Calculations on the reaction SiH3CH3(g) → SiH3* + CH3* (dissociative adsorption) at neighbouring atoms of two dimers in one row (bare Si and bare Si) on hydrogen-passivated (2×1) reconstruction of the silicon (001) surface, outside the reaction site (surface supercell of 2.36 nm²) with transition-state theory on r²SCAN+rVV10 (remark: this method missed its lab check on barriers) yield a log10 of the rate of crossing the barrier in s⁻¹ (from the gas at 1 Torr, per free site, 400 °C) of -4.0, a log10 of the rate of crossing the barrier in s⁻¹ (from the gas at 1 Torr, per free site, 600 °C) of -2.7, a log10 of the rate of crossing the barrier in s⁻¹ (from the gas at 1 Torr, per free site, 800 °C) of -1.8, a log10 of the rate of crossing the barrier in s⁻¹ (from the gas at 1 Torr, per free site, 1000 °C) of -1.2, a log10 of the rate constant of crossing the barrier in s⁻¹ (from the adsorbed state, 400 °C) of 4.4 and a log10 of the rate constant of crossing the barrier in s⁻¹ (from the adsorbed state, 600 °C) of 6.1.

Calculations on the reaction SiHCl(g) + H* → SiH2Cl* (insertion in a surface bond) at a surface Ge atom next to Ge on hydrogen-covered silicon (001) 2×1 surface (surface supercell of 2.36 nm²) with transition-state theory on ωB97M-V//r²SCAN+rVV10 (remark: not checked against measurements; a lower path may exist) yield a log10 of the rate of crossing the barrier in s⁻¹ (from the gas at 1 Torr, per free site, 400 °C) of 3.8, a log10 of the rate of crossing the barrier in s⁻¹ (from the gas at 1 Torr, per free site, 600 °C) of 3.5, a log10 of the rate of crossing the barrier in s⁻¹ (from the gas at 1 Torr, per free site, 800 °C) of 3.4, a log10 of the rate of crossing the barrier in s⁻¹ (from the gas at 1 Torr, per free site, 1000 °C) of 3.3, a log10 of the rate constant of crossing the barrier in s⁻¹ (from the adsorbed state, 400 °C) of 10.4 and a log10 of the rate constant of crossing the barrier in s⁻¹ (from the adsorbed state, 600 °C) of 11.1.

With transition-state theory on HSE06-D3(BJ)//r²SCAN+rVV10, we obtain for the reaction O-SiH3* + H2O → O-SiH2(OH)* + H2 (co-reactant's ligand exchange; following O-H* + SiH3(NiPr2) → O-SiH3* + HNiPr2; the grafted Si is bonded to one O of the surface) on amorphous SiO2 with 4.1 OH per nm² (1.45 nm² cell) (remark: r2SCAN+rVV10 missed its lab check on barriers; one patch of a glass that a learned potential made) a log10 of the rate of crossing the barrier in s⁻¹ (from the gas at 1 Torr, per free site, 100 °C) of -7.4, a log10 of the rate of crossing the barrier in s⁻¹ (from the gas at 1 Torr, per free site, 200 °C) of -5.9, a log10 of the rate of crossing the barrier in s⁻¹ (from the gas at 1 Torr, per free site, 300 °C) of -5.0, a log10 of the rate of crossing the barrier in s⁻¹ (from the gas at 1 Torr, per free site, 400 °C) of -4.3, a log10 of the rate constant of crossing the barrier in s⁻¹ (from the adsorbed state, 100 °C) of -4.6 and a log10 of the rate constant of crossing the barrier in s⁻¹ (from the adsorbed state, 200 °C) of -1.6.

Calculations on the reaction H2(g) + CH3* → H* + CH4(g) (exchange with a surface group; the molecule's H atom bonds to the surface group's C atom, and the rest of the molecule stays on the surface) at a surface Ga atom on otherwise hydrogen-covered GaN(0001) surface (θ_H = 0.75 ML, neighbouring Ga site occupied by H, cell area 1.05 nm²) with transition-state theory on HSE06-D3(BJ)//r²SCAN+rVV10 (remark: not checked against measurements) yield a log10 of the rate of crossing the barrier in s⁻¹ (from the gas at 1 Torr, per free site, 700 °C) of -0.7, a log10 of the rate of crossing the barrier in s⁻¹ (from the gas at 1 Torr, per free site, 900 °C) of -0.1 and a log10 of the rate of crossing the barrier in s⁻¹ (from the gas at 1 Torr, per free site, 1100 °C) of 0.4.

Calculations on the ligand transfer F* + Hacac → acac* + HF, which hands acac to a top Al atom (originally bonded to 2 O and 2 F) on amorphous Al₂O₃ surface with an F coverage of 7.2 nm⁻² (cell area 1.11 nm²) with transition-state theory on HSE06-D3(BJ)//r²SCAN+rVV10 (remark: r2SCAN+rVV10 missed its lab check on barriers; a higher saddle may lie on the way; one patch of a glass that a learned potential made; the barrier may be largely the molecule's release from another site; the surface is metastable, as it has a lower form) yield a log10 of the rate of crossing the barrier in s⁻¹ (from the gas at 1 Torr, per free site, 350 °C) of 2.2, a log10 of the rate constant of crossing the barrier in s⁻¹ (from the adsorbed state, 150 °C) of -2.0, a log10 of the rate constant of crossing the barrier in s⁻¹ (from the adsorbed state, 250 °C) of 0.7 and a log10 of the rate constant of crossing the barrier in s⁻¹ (from the adsorbed state, 350 °C) of 2.6.

Calculations on the reaction SiH2Cl2(g) → SiH2Cl* + Cl* (dissociative adsorption) at the two atoms of one dimer (bare Si and bare Si) on otherwise H-covered Si0.75Ge0.25(001)-2×1, strained to the lattice of Si (−1.0%) (2.36 nm² cell) with transition-state theory on RPBE//r²SCAN+rVV10 (remark: r2SCAN+rVV10 missed its lab check on barriers; one random arrangement of the alloy) yield a log10 of the rate of crossing the barrier in s⁻¹ (from the gas at 1 Torr, per free site, 400 °C) of -1.1, a log10 of the rate of crossing the barrier in s⁻¹ (from the gas at 1 Torr, per free site, 600 °C) of -0.5, a log10 of the rate of crossing the barrier in s⁻¹ (from the gas at 1 Torr, per free site, 800 °C) of -0.1 and a log10 of the rate of crossing the barrier in s⁻¹ (from the gas at 1 Torr, per free site, 1000 °C) of 0.2.

With transition-state theory on ωB97M-V//r²SCAN+rVV10 with a CCSD(T) cluster correction, we obtain for the reaction SiH2Cl2(g) + H* → SiH2Cl* + HCl(g) (exchange with a surface group; the two bonds swap partners) at a surface Si atom at a step's edge on H-covered 4H-SiC(000-1) with bilayer steps (2.62 nm² cell) (remark: not checked against measurements; a higher saddle may lie on the way) a log10 of the rate of crossing the barrier in s⁻¹ (from the gas at 1 Torr, per free site, 1100 °C) of -6.5, a log10 of the rate of crossing the barrier in s⁻¹ (from the gas at 1 Torr, per free site, 1350 °C) of -5.0, a log10 of the rate of crossing the barrier in s⁻¹ (from the gas at 1 Torr, per free site, 1600 °C) of -3.9, a log10 of the rate constant of crossing the barrier in s⁻¹ (from the adsorbed state, 1100 °C) of 2.2 and a log10 of the rate constant of crossing the barrier in s⁻¹ (from the adsorbed state, 1350 °C) of 3.8.

With transition-state theory on r²SCAN+rVV10, we obtain for the reaction SiH3CH3(g) → SiH2CH3* + H* (dissociative adsorption; SiH2CH3 goes to the Ge rest atom and H to the Ge adatom) at an adatom and the nearest rest atom (bare Ge and bare Ge) on clean Ge(111)-2×2 with adatoms (1.66 nm² cell) (remark: this method missed its lab check on barriers; a lower path may exist) a log10 of the rate of crossing the barrier in s⁻¹ (from the gas at 1 Torr, per free site, 300 °C) of -2.9, a log10 of the rate of crossing the barrier in s⁻¹ (from the gas at 1 Torr, per free site, 400 °C) of -2.2, a log10 of the rate of crossing the barrier in s⁻¹ (from the gas at 1 Torr, per free site, 500 °C) of -1.7, a log10 of the rate constant of crossing the barrier in s⁻¹ (from the adsorbed state, 300 °C) of 4.9, a log10 of the rate constant of crossing the barrier in s⁻¹ (from the adsorbed state, 400 °C) of 5.8 and a log10 of the rate constant of crossing the barrier in s⁻¹ (from the adsorbed state, 500 °C) of 6.4.

With transition-state theory on r²SCAN+rVV10, we obtain for the reaction PH3(g) → PH2* + H* (dissociative adsorption; PH2 goes to the Ga atom and H to the Ge atom) at the two atoms of one dimer (bare Ge and bare Ga) on clean Ge(001) 2×1 (surface supercell of 2.56 nm²) (remark: this method missed its lab check on barriers) a log10 of the rate of crossing the barrier in s⁻¹ (from the gas at 1 Torr, per free site, 300 °C) of 0.9, a log10 of the rate of crossing the barrier in s⁻¹ (from the gas at 1 Torr, per free site, 400 °C) of 1.1 and a log10 of the rate of crossing the barrier in s⁻¹ (from the gas at 1 Torr, per free site, 500 °C) of 1.4.

Calculations on the etch step NF3(g) → F (on 3 Cu) + NF2 (on 1 Cu) (NF3 breaking its N-F bond) on adsorbate-free Cu(111) (cell area 0.88 nm²) with transition-state theory on rev-vdW-DF2//r²SCAN+rVV10 (remark: not checked against measurements; a structure isn't fully relaxed) yield a log10 of the rate of crossing the barrier in s⁻¹ (from the gas at 1 Torr, per free site, 25 °C) of -1.1, a log10 of the rate of crossing the barrier in s⁻¹ (from the gas at 1 Torr, per free site, 250 °C) of 0.6, a log10 of the rate of crossing the barrier in s⁻¹ (from the gas at 1 Torr, per free site, 600 °C) of 1.7 and a log10 of the rate constant of crossing the barrier in s⁻¹ (from the adsorbed state, 25 °C) of 8.2.

Calculations on the etch step Cl2(g) → Cl (held as an anion, near the surface but with no covalent bond to it) + Cl (on 1 Se) (Cl2 breaking its Cl-Cl bond) on monolayer MoSe2 (cell area 1.51 nm²) with transition-state theory on r²SCAN+rVV10 (remark: not checked against measurements) yield a log10 of the rate of crossing the barrier in s⁻¹ (from the gas at 1 Torr, per free site, 25 °C) of -11.0, a log10 of the rate of crossing the barrier in s⁻¹ (from the gas at 1 Torr, per free site, 250 °C) of -5.1, a log10 of the rate of crossing the barrier in s⁻¹ (from the gas at 1 Torr, per free site, 600 °C) of -1.8, a log10 of the rate constant of crossing the barrier in s⁻¹ (from the adsorbed state, 25 °C) of -5.6, a log10 of the rate constant of crossing the barrier in s⁻¹ (from the adsorbed state, 250 °C) of 2.1 and a log10 of the rate constant of crossing the barrier in s⁻¹ (from the adsorbed state, 600 °C) of 6.2.

With transition-state theory on rev-vdW-DF2//r²SCAN+rVV10, we obtain for the etch step (*N)SiF3 + HF(g) → *NH + SiF4(g) (HF breaking the last Si-N back bond; once the site has reacted with 2 HF) on β-Si3N4(0001) with 6.0 OH and 6.0 NH per nm² (1.50 nm² cell) (remark: r2SCAN+rVV10 missed its lab check on barriers; a higher saddle may lie on the way; the reference surface relaxed to a lower form; the surface is metastable, as it has a lower form) a log10 of the rate of crossing the barrier in s⁻¹ (from the gas at 1 Torr, per free site, 25 °C) of -3.9, a log10 of the rate of crossing the barrier in s⁻¹ (from the gas at 1 Torr, per free site, 250 °C) of -1.5, a log10 of the rate of crossing the barrier in s⁻¹ (from the gas at 1 Torr, per free site, 600 °C) of -0.1, a log10 of the rate constant of crossing the barrier in s⁻¹ (from the adsorbed state, 25 °C) of -3.6, a log10 of the rate constant of crossing the barrier in s⁻¹ (from the adsorbed state, 250 °C) of 3.0 and a log10 of the rate constant of crossing the barrier in s⁻¹ (from the adsorbed state, 600 °C) of 6.5.

With transition-state theory on RPBE//r²SCAN+rVV10, we obtain for the reaction AsH3(g) → AsH2* + H* (dissociative adsorption) at the two atoms of one dimer (bare Ge and bare Ge) on clean Ge0.875Sn0.125(001)-2×1, strained to the lattice of Ge (−1.9%) (2.56 nm² cell) (remark: r2SCAN+rVV10 missed its lab check on barriers; one random arrangement of the alloy) a log10 of the rate of crossing the barrier in s⁻¹ (from the gas at 1 Torr, per free site, 300 °C) of -2.9, a log10 of the rate of crossing the barrier in s⁻¹ (from the gas at 1 Torr, per free site, 400 °C) of -2.1 and a log10 of the rate of crossing the barrier in s⁻¹ (from the gas at 1 Torr, per free site, 500 °C) of -1.5.

Calculations on the ligand transfer F* + Ga(CH3)3 → CH3* + GaF(CH3)2, which hands CH3 to a top Hf atom (originally bonded to 5 F and 3 O) on F-terminated m-HfO₂(1̄11) (18.3 F nm⁻²) (cell area 1.31 nm²) with transition-state theory on ωB97M-V//r²SCAN+rVV10 (remark: r2SCAN+rVV10 missed its lab check on barriers; a lower path may exist; the products lie above the transition state; the starting site has a lower form; the surface is metastable, as it has a lower form) yield a log10 of the rate of crossing the barrier in s⁻¹ (from the gas at 1 Torr, per free site, 150 °C) of -3.2, a log10 of the rate of crossing the barrier in s⁻¹ (from the gas at 1 Torr, per free site, 250 °C) of -2.7, a log10 of the rate of crossing the barrier in s⁻¹ (from the gas at 1 Torr, per free site, 350 °C) of -2.4, a log10 of the rate constant of crossing the barrier in s⁻¹ (from the adsorbed state, 150 °C) of 2.4, a log10 of the rate constant of crossing the barrier in s⁻¹ (from the adsorbed state, 250 °C) of 4.0 and a log10 of the rate constant of crossing the barrier in s⁻¹ (from the adsorbed state, 350 °C) of 5.2.

Calculations on the etch step Cl2(g) → Cl (on 1 O) + Cl (on 1 Sn) (Cl2 breaking its Cl-Cl bond) on bare (110) surface of rutile SnO₂ (in-plane cell area of 1.29 nm²) with transition-state theory on HSE06-D3(BJ)//r²SCAN+rVV10 (remark: not checked against measurements; sensitive to the slab's thickness) yield a log10 of the rate of crossing the barrier in s⁻¹ (from the gas at 1 Torr, per free site, 600 °C) of 4.4, a log10 of the rate constant of crossing the barrier in s⁻¹ (from the adsorbed state, 25 °C) of 8.6, a log10 of the rate constant of crossing the barrier in s⁻¹ (from the adsorbed state, 250 °C) of 10.2 and a log10 of the rate constant of crossing the barrier in s⁻¹ (from the adsorbed state, 600 °C) of 11.0.